Simulation summary

Formula & Case & Functional & Remark & Result \\
\hline
SiBr2CH3 on Si-terminated NbSi2(10-12) & - & rev-vdW-DF2 & some starts fell apart, so it may be short-lived & minimum adsorbate–surface Si–Nb distance 2.59 Å; minimum adsorbate–surface Br–Nb distance 3.00 Å; intramolecular C–H bond length of the adsorbed species 1.10 Å; intramolecular C–Si bond length of the adsorbed species 1.88 Å; length of the longest Si-Br bond within the adsorbed species 2.42 Å \\
SiH4 on the bare niobium (110) surface & coverage 0.81 per nm², reacted: split into SiH (on Nb) and 3 × H (on Nb), 3 Si-H bonds opened & rev-vdW-DF2 & - & shortest Si-Nb bond length between adsorbate and surface 2.46 Å \\